Computed values

We ran r2SCAN on Ru4IrNiAl6 in #99 and found that its average DOS within approximately ±0.4 eV of the Fermi level is 0.504 states/eV per atom. When a neutral vacancy on the iridium sublattice in ordered W0.5Mo0.5Ru2Ir in #38 (32-atom supercell) is calculated with HSE06, the average DOS within approximately ±0.4 eV of the Fermi level is 0.496 states/eV per atom. We ran LDA on neutral interstitial oxygen in Ti4NiAgAl6 in #44 (24-atom supercell) and found that its average DOS within approximately ±0.4 eV of the Fermi level is 0.595 states/eV per atom. When a nitrogen-on-carbon substitution (next to 2 Ge and 2 Sn) in ordered Sn0.5Ge2.5C in #8 (on 1 of 8 sublattice sites) is calculated with PBEsol (remark: doubtful: it relaxed to a cell whose proportions differ from the given one's by over 8%), the average DOS within approximately ±0.4 eV of the Fermi level is 0.144 states/eV per atom. We ran WC on Cu2HgSnSTe3 in #8 and found that its average DOS within approximately ±0.4 eV of the Fermi level is 0.156 states/eV per atom. When Bi substituting for W in WP2 in C2/m (1 in 12) is calculated with WC, the average DOS within approximately ±0.4 eV of the Fermi level is 0.359 states/eV per atom. We ran r2SCAN on a silicon-on-titanium substitution (8-fold site) in Ti5Sn3 in #193 (on 1 of 20 sublattice sites) and found that its average DOS within approximately ±0.4 eV of the Fermi level is 0.825 states/eV per atom. When a gallium-on-lead substitution (site 1 of 2) in Pb2ZrNbO6 in #160 (on 1 of 8 sublattice sites) is calculated with HSE06, the average DOS within approximately ±0.4 eV of the Fermi level is 0.259 states/eV per atom. We ran PBEsol on P substituting for Si (site 4 of 5) in Si5C7 in Pmm2 (1 in 20) and found that its average DOS within approximately ±0.4 eV of the Fermi level is 0.113 states/eV per atom. We ran HISS on Bi substituting for Zr (6-fold site) in Zr3AlC2 MAX phase in P63/mmc (1 in 18) and found that its average DOS within approximately ±0.4 eV of the Fermi level is 0.224 states/eV per atom. When a silver-on-silicon substitution (next to 3 Co and 6 Ti) in TiCoSi in #189 (on 1 of 9 sublattice sites) is calculated with PBEsol (remark: doubtful: the average over energy may be far from the value at the Fermi level itself, and can even change the other way), the average DOS within approximately ±0.4 eV of the Fermi level is 0.760 states/eV per atom. When RuPtNi2Al4 in #99 is calculated with optB88-vdW, the average DOS within approximately ±0.4 eV of the Fermi level is 0.395 states/eV per atom. When a neutral vacancy on the lanthanum sublattice (15-fold site) in Mg3La4 in #10 (28-atom supercell) is calculated with r2SCAN, the average DOS within approximately ±0.4 eV of the Fermi level is 1.249 states/eV per atom. When a zinc-on-copper substitution (site 1 of 2) in Cu3BiSe4 in #31 (on 1 of 12 sublattice sites) is calculated with r²SCAN+rVV10, the average DOS within approximately ±0.4 eV of the Fermi level is 0.584 states/eV per atom. When a neutral Sn-on-Hf antisite (13-fold site) in Hf6RhSn2 in P-62m (27-atom cell) is calculated with SCAN, the average DOS within approximately ±0.4 eV of the Fermi level is 0.739 states/eV per atom. We ran optB86b-vdW on a silver-on-ruthenium substitution (site 2 of 2) in Ru3Pt5 in #123 (doped with 16.7% silver) and found that its average DOS within approximately ±0.4 eV of the Fermi level is 1.316 states/eV per atom.